First-principles data

Within r²SCAN, orthorhombic La2Ir5Ga4 (Fmmm, orthorhombic) is found to have a spectral reflectance R(λ) at 450 nm of 52 %, a spectral reflectance R(λ) at 550 nm of 51 %, a spectral reflectance R(λ) at 633 nm of 53 % and a spectral reflectance R(λ) at 650 nm of 54 %. Within r²SCAN, tetragonal HoGa6 (P4/nbm, tetragonal) is found to have a spectral reflectance R(λ) at 450 nm of 67 %, a spectral reflectance R(λ) at 550 nm of 64 %, a spectral reflectance R(λ) at 633 nm of 66 % and a spectral reflectance R(λ) at 650 nm of 66 %. orthorhombic YPt2Sn (Cmcm, orthorhombic) was studied in r²SCAN, where its spectral reflectance R(λ) at 450 nm equals 47 %, its spectral reflectance R(λ) at 550 nm equals 46 %, its spectral reflectance R(λ) at 633 nm equals 50 % and its spectral reflectance R(λ) at 650 nm equals 52 %. trigonal Sr2RuZn6 (P-3m1, trigonal) was studied in r²SCAN, where its spectral reflectance R(λ) at 450 nm equals 62 %, its spectral reflectance R(λ) at 550 nm equals 61 %, its spectral reflectance R(λ) at 633 nm equals 62 % and its spectral reflectance R(λ) at 650 nm equals 62 %. Within r2SCAN+rVV10, tetragonal InBi2 (I4/mmm, tetragonal) is found to have a spectral reflectance R(λ) at 450 nm of 75 %, a spectral reflectance R(λ) at 550 nm of 69 %, a spectral reflectance R(λ) at 633 nm of 69 % and a spectral reflectance R(λ) at 650 nm of 69 %. Within r²SCAN, tetragonal Ba2AgSn7 (P-4m2, tetragonal) is found to have a spectral reflectance R(λ) at 450 nm of 59 %, a spectral reflectance R(λ) at 550 nm of 60 %, a spectral reflectance R(λ) at 633 nm of 62 % and a spectral reflectance R(λ) at 650 nm of 62 %. Within r²SCAN, CaLaB12 (Fm-3m) is found to have a spectral reflectance R(λ) at 450 nm of 30 %, a spectral reflectance R(λ) at 550 nm of 28 %, a spectral reflectance R(λ) at 633 nm of 18 % and a spectral reflectance R(λ) at 650 nm of 17 %. Within r²SCAN, rhombohedral AcURu2 (R-3m, rhombohedral) is found to have a spectral reflectance R(λ) at 450 nm of 52 %, a spectral reflectance R(λ) at 550 nm of 55 %, a spectral reflectance R(λ) at 633 nm of 58 % and a spectral reflectance R(λ) at 650 nm of 58 %. hexagonal Sc2Mg6Zr (P6/mmm, hexagonal) was studied in r²SCAN, where its spectral reflectance R(λ) at 450 nm equals 54 %, its spectral reflectance R(λ) at 550 nm equals 66 %, its spectral reflectance R(λ) at 633 nm equals 66 % and its spectral reflectance R(λ) at 650 nm equals 67 %. rhombohedral Pd2CuAg (R-3m, rhombohedral) was studied in r²SCAN, where its spectral reflectance R(λ) at 450 nm equals 56 %, its spectral reflectance R(λ) at 550 nm equals 61 %, its spectral reflectance R(λ) at 633 nm equals 63 % and its spectral reflectance R(λ) at 650 nm equals 63 %. Within r²SCAN, tetragonal Fe2NiAl4 (I4/mmm, tetragonal) is found to have a spectral reflectance R(λ) at 450 nm of 49 %, a spectral reflectance R(λ) at 550 nm of 56 %, a spectral reflectance R(λ) at 633 nm of 62 % and a spectral reflectance R(λ) at 650 nm of 62 %. tetragonal LaMg4Zn2 (P42/mnm, tetragonal) was studied in r²SCAN, where its spectral reflectance R(λ) at 450 nm equals 63 %, its spectral reflectance R(λ) at 550 nm equals 73 %, its spectral reflectance R(λ) at 633 nm equals 75 % and its spectral reflectance R(λ) at 650 nm equals 75 %.